Task: estimate the r2SCAN+rVV10 result for perovskite-type LaAlO₃ (coherently strained (110) film, biaxial ε∥ = 0%, R-3c symmetry) (remark: not checked against measurements; its symmetry isn't settled).
Answer: proportion of the valence band edge derived from oxygen states 0.96, fraction of La character at the bottom of the conduction band 0.88 and fraction of O character at the bottom of the conduction band 0.12

Q: What does r2SCAN+rVV10 give for Sr₃Ti₂O₇ in the Ruddlesden-Popper structure with 2 substitutional Hf on the Ti sublattice per 2-formula-unit cell (lowest arrangement found, stress-free, space group Cc) (remark: not checked against measurements)?
A: The proportion of the valence band edge derived from oxygen states is 0.97, the fraction of Ti character at the bottom of the conduction band is 0.92 and the fraction of O character at the bottom of the conduction band is 0.05.

Task: estimate the r2SCAN+rVV10 result for rutile TiO2 ((100) film clamped to the lattice of MoO2, space group C2) (remark: not checked against measurements).
Answer: proportion of the valence band edge derived from oxygen states 0.92, proportion of the valence band edge derived from titanium states 0.08, fraction of Ti character at the bottom of the conduction band 0.92 and fraction of O character at the bottom of the conduction band 0.08

Q: What does r2SCAN+rVV10 give for anatase TiO₂ with 2 Ti replaced by Ce in a supercell of 8 formula units (SQS, no configurational averaging, zero stress, space group: P-1) (remark: not checked against measurements; the anatase cell is partly reconstructed)?
A: The proportion of the valence band edge derived from oxygen states is 0.95 and the fraction of Ce character at the bottom of the conduction band is 0.98.

Q: What does r2SCAN+rVV10 give for rutile TiO₂ with 4 Al_Ti and 2 V_O per 16-f.u. cell (space group C2/m, lowest-energy configuration sampled, fully relaxed at zero pressure) (remark: not checked against measurements)?
A: The proportion of the valence band edge derived from oxygen states is 0.99, the fraction of Ti character at the bottom of the conduction band is 0.89 and the fraction of O character at the bottom of the conduction band is 0.10.

Q: What does r2SCAN+rVV10 give for a (110) superlattice of rutile TiO2 and GeO2 (3 and 1 cation planes in turn, stress-free, space group Pmmm) (remark: not checked against measurements)?
A: The proportion of the valence band edge derived from oxygen states is 0.99, the fraction of Ti character at the bottom of the conduction band is 0.83, the fraction of Ge character at the bottom of the conduction band is 0.09 and the fraction of O character at the bottom of the conduction band is 0.08.

Task: estimate the r2SCAN+rVV10 result for perovskite-type CaHfO₃ (coherently strained (001) film, biaxial ε∥ = -1%, P21/m symmetry) (remark: not checked against measurements).
Answer: proportion of the valence band edge derived from oxygen states 0.94, proportion of the valence band edge derived from hafnium states 0.05, fraction of Hf character at the bottom of the conduction band 0.84, fraction of Ca character at the bottom of the conduction band 0.08 and fraction of O character at the bottom of the conduction band 0.08

Q: What does r2SCAN+rVV10 give for a (111) superlattice of perovskite SrTiO3 and CaTiO3 (1 and 3 cation planes in turn, stress-free, space group P21) (remark: not checked against measurements)?
A: The proportion of the valence band edge derived from oxygen states is 0.95 and the fraction of Ti character at the bottom of the conduction band is 0.95.

Task: estimate the r2SCAN+rVV10 result for perovskite SrHfO₃ with 1 Ga_Hf and 1 Ta_Hf substitutions in 8 formula units (space group P-1, lowest-energy configuration sampled, fully relaxed at zero pressure) (remark: not checked against measurements).
Answer: proportion of the valence band edge derived from oxygen states 0.96, fraction of Ta character at the bottom of the conduction band 0.50, fraction of Hf character at the bottom of the conduction band 0.35 and fraction of O character at the bottom of the conduction band 0.10

Task: estimate the r2SCAN+rVV10 result for the anatase polymorph of TiO₂ with 1 O-site vacancy and substitution of 1 Ti by Ba per 8 formula units (lowest-energy configuration found, relaxed to zero stress, space group Cm) (remark: not checked against measurements; the anatase cell is probably only metastable; the anatase cell is partly reconstructed; functionals give different space groups).
Answer: proportion of the valence band edge derived from oxygen states 0.94, proportion of the valence band edge derived from titanium states 0.05 and fraction of Ti character at the bottom of the conduction band 0.97

Task: estimate the r2SCAN+rVV10 result for (Ga, Li) co-doped rutile TiO₂ (1 Ti-site Ga and 1 interstitial Li in 8 f.u.) (space group P-1, lowest-energy configuration sampled, fully relaxed at zero pressure) (remark: not checked against measurements).
Answer: proportion of the valence band edge derived from oxygen states 0.97, fraction of Ti character at the bottom of the conduction band 0.92 and fraction of O character at the bottom of the conduction band 0.07

Q: What does r2SCAN+rVV10 give for RP-structured Sr₃Ti₂O₇ (coherently strained (001) film, biaxial ε∥ = 0%, I4/mmm symmetry) (remark: not checked against measurements)?
A: The proportion of the valence band edge derived from oxygen states is 0.98 and the fraction of Ti character at the bottom of the conduction band is 0.94.

Task: estimate the r2SCAN+rVV10 result for the rutile phase of TiO₂ (coherently strained (001) film, biaxial ε∥ = -1%, P42/mnm symmetry) (remark: not checked against measurements).
Answer: proportion of the valence band edge derived from oxygen states 0.98 and fraction of Ti character at the bottom of the conduction band 0.97

Task: estimate the r2SCAN+rVV10 result for a perovskite SrTiO₃/CaZrO₃ (111) superlattice (period of 1 + 1 cation planes, relaxed to zero stress, Pc symmetry) (remark: not checked against measurements).
Answer: proportion of the valence band edge derived from oxygen states 0.95, fraction of Ti character at the bottom of the conduction band 0.75, fraction of Zr character at the bottom of the conduction band 0.17 and fraction of O character at the bottom of the conduction band 0.05

Q: What does r2SCAN+rVV10 give for Ruddlesden-Popper Ca3Zr2O7 ((001) film at +2% biaxial strain, space group Cmc21) (remark: not checked against measurements)?
A: The proportion of the valence band edge derived from oxygen states is 0.95, the fraction of Zr character at the bottom of the conduction band is 0.83, the fraction of Ca character at the bottom of the conduction band is 0.11 and the fraction of O character at the bottom of the conduction band is 0.06.

Q: What does r2SCAN+rVV10 give for perovskite SrTiO3 with 3 Ba for Sr in 4 formula units (lowest arrangement found, (110) film at -2% biaxial strain, space group Pmm2) (remark: not checked against measurements; for one orientation of the dopants)?
A: The proportion of the valence band edge derived from oxygen states is 0.99, the fraction of Ti character at the bottom of the conduction band is 0.93 and the fraction of O character at the bottom of the conduction band is 0.05.